1. W3CrCN3 (space group P3m1), neutral H interstitial, 32-atom cell: r²SCAN density of states within about 0.4 eV of the Fermi level 0.523 states/eV per atom
2. Mg$_2$Y (space group I4$_1$/amd): r²SCAN lattice constant a 4.759 Å, lattice constant c 27.86 Å, density 2.896 g/cm³, mean distance to the nearest neighbour 3.260 Å, shortest distance between two atoms 3.259 Å
3. fcc Pt (311) surface, 4.7 Å film: LDA work function 6.1 eV; vs observed: Pt (Fm-3m): work function = 5.7 eV (approximate mid-value of reported values)
4. Ca3Sc2HfAs6 (space group C2/m), (010) surface, 5.9 Å film: optPBE-vdW work function 4.2 eV
5. Sc$_4$RhPd$_2$Au (10-10) surface (space group R-3m), 4.0 Å film: GGA-PBEsol density of states within about 0.2 eV of the Fermi level 0.757 states/eV per atom
6. Al$_2$In$_4$PAs$_5$ (space group P1): GGA-PBEsol formation energy -0.3 eV/atom
7. PtPd$_2$Au (11-20) surface (space group C2/m), 8.3 Å film: r²SCAN computed band gap 0.0 eV
8. Au$_2$Ag$_2$SnBi (space group I4mm): r²SCAN lattice constant a 4.182 Å, lattice constant c 14.59 Å
9. Hg$_3$SeTe$_2$ (space group I-4m2): PET-OMAD-S (machine-learned potential) volume 33 Å³/atom
10. Ra$_2$LuMoO$_6$ (space group Fm-3m): r2SCAN+D3(BJ) volume 15 Å³/atom
11. Ag$_2$HgBr$_4$ (space group I-4): HSE06 volume 34 Å³/atom
12. Sc$_2$HfZn$_6$ (space group P6/mmm), neutral Zn vacancy, 27-atom cell, from the pure elements: AM05 (remark: doubtful: it includes the strain energy of another functional's geometry) formation energy 2.1 eV